MoC [P-6m2], dissolved Ti, rich limits set by the pure elements or spontaneous vacancies, ignoring other compounds | optB86b-vdW on r2SCAN geometries (remark: the same calculation in r2SCAN missed its lab check) | equilibrium activation energy of diffusion by Mo vacancies, from its most stable site (Mo-rich): 8.87 eV | equilibrium activation energy of diffusion by Mo vacancies, from its most stable site (C-rich): 8.42 eV
Mo3Al [#223], solute Ca atoms, element-rich limits at μi = μi(pure element) or where a vacancy formation energy reaches zero, other compounds neglected | optB86b-vdW on r2SCAN geometries (remark: the same calculation in r2SCAN missed its lab check; this route is in doubt) | equilibrium activation energy of diffusion by Mo vacancies, from its most stable site (Mo-rich): 5.80 eV | equilibrium activation energy of diffusion by Mo vacancies, from its most stable site (Al-rich): 5.50 eV
MoP [#187], solute Ga atoms, element-rich limits at μi = μi(pure element) or where a vacancy formation energy reaches zero, other compounds neglected | r2SCAN (remark: this method missed its lab check; this route is in doubt) | equilibrium activation energy of diffusion by Mo vacancies, from its most stable site (Mo-rich): 9.06 eV | equilibrium activation energy of diffusion by Mo vacancies, from its most stable site (P-rich): 4.82 eV
Mo3Si [Pm-3n], dissolved Bi, rich limits set by the pure elements or spontaneous vacancies, ignoring other compounds | optB86b-vdW on r2SCAN geometries (remark: the same calculation in r2SCAN missed its lab check; this route is in doubt) | equilibrium activation energy of diffusion by Mo vacancies, from its most stable site (Mo-rich): 6.06 eV | equilibrium activation energy of diffusion by Mo vacancies, from its most stable site (Si-rich): 4.02 eV
MoN [#62], solute K atoms, element-rich limits at μi = μi(pure element) or where a vacancy formation energy reaches zero, other compounds neglected | optB86b-vdW on r2SCAN geometries (remark: the same calculation in r2SCAN missed its lab check; the perfect host can distort, which makes this less sure; this route is in doubt) | equilibrium activation energy of diffusion by Mo vacancies, from its most stable site (Mo-rich): 3.41 eV | equilibrium activation energy of diffusion by Mo vacancies, from its most stable site (N-rich): 2.33 eV